formula & case & method & shortest interfacial Si–Ru bond, adsorbate Si to surface Ru [Å] & shortest interfacial H–Ru bond, adsorbate H to surface Ru [Å] & longest Si–H bond in the adsorbed species [Å] \\
\hline
SiH3 adsorbed on Ru/Si-terminated CsCl-type RuSi(110) precovered with 2.1 tmm per nm² & 0.97 nm² cell, tmm: trimethylenemethane & rev-vdW-DF2 & 2.39 & 1.72 & 1.76 \\